Computed values

At the r2SCAN+rVV10//rev-vdW-DF2 level, the surface reaction BH_ad → B_ad + H_ad on Mo(110) in the presence of 10.7 preadsorbed F per nm² (in-plane cell area 1.12 nm²) (remark: the same calculation in rev-vdW-DF2 missed its lab check on clean surfaces' barriers; the layer has a lower arrangement that the search missed; the barrier may be too high, as the path starts above the reactants' lowest state) shows a reverse barrier referenced to the products adsorbed separately of 0.55 eV and a change in transition-state energy from the clean surface, with both energies relative to the gas of 0.55 eV.